## monoclinic KB$_{5}$O$_{7}$(OH)$_{2}$·H$_{2}$O (#14)
r²SCAN+rVV10 results
first-neighbor distance r(H–O): 0.98 Å
first-neighbor distance r(B–O): 1.35 Å
first-neighbor distance r(K–O): 2.72 Å

## monoclinic Na$_{3}$NiAsO$_{7}$C (#11)
r²SCAN+U results
first-neighbor distance r(C–O): 1.28 Å
first-neighbor distance r(As–O): 1.68 Å
first-neighbor distance r(Ni–O): 2.02 Å
first-neighbor distance r(Na–O): 2.27 Å

## Ta6VAl (Pm-3)
r2SCAN meta-GGA results
shortest Ta–Ta distance: 2.55 Å
first-neighbor distance r(Ta–V): 2.88 Å
first-neighbor distance r(Ta–Al): 2.90 Å

## monoclinic CuRhNi$_{2}$ (#8)
r2SCAN meta-GGA results
first-neighbor distance r(Ni–Cu): 2.50 Å
shortest Ni–Ni distance: 2.51 Å
first-neighbor distance r(Ni–Rh): 2.52 Å

## tetragonal AgRhSr$_{2}$C (#123)
r2SCAN meta-GGA results
first-neighbor distance r(Rh–C): 1.93 Å
first-neighbor distance r(Sr–C): 2.76 Å
first-neighbor distance r(Sr–Ag): 3.36 Å

## tetragonal BiIn$_{4}$Au$_{3}$Sr$_{2}$ (#115)
r2SCAN meta-GGA results
first-neighbor distance r(Au–In): 2.68 Å
first-neighbor distance r(In–Bi): 2.95 Å
first-neighbor distance r(Sr–Au): 3.58 Å

## trigonal La$_{2}$ON (#164)
r2SCAN meta-GGA results
first-neighbor distance r(La–N): 2.58 Å
first-neighbor distance r(La–O): 2.63 Å

## K2LiUSe4 (P2/m)
r²SCAN+rVV10 results
first-neighbor distance r(U–Se): 2.66 Å
first-neighbor distance r(Li–Se): 2.79 Å
first-neighbor distance r(K–Se): 3.21 Å

## tetragonal Sn$_{3}$GaRh$_{4}$La$_{2}$ (#115)
r2SCAN meta-GGA results
first-neighbor distance r(Rh–Sn): 2.59 Å
first-neighbor distance r(Rh–Ga): 2.60 Å
first-neighbor distance r(La–Rh): 3.41 Å

## Y3Zn4Si2 (C2/m)
r2SCAN meta-GGA results
first-neighbor distance r(Zn–Si): 2.46 Å
first-neighbor distance r(Y–Zn): 2.95 Å

## Hf2MoZn (P4/mmm)
r2SCAN meta-GGA results
first-neighbor distance r(Hf–Mo): 2.86 Å
first-neighbor distance r(Hf–Zn): 2.86 Å

## monoclinic VTl$_{2}$CsBr$_{8}$ (#10)
r²SCAN+rVV10 results
first-neighbor distance r(V–Br): 2.49 Å
first-neighbor distance r(Tl–Br): 3.02 Å
first-neighbor distance r(Cs–Br): 3.51 Å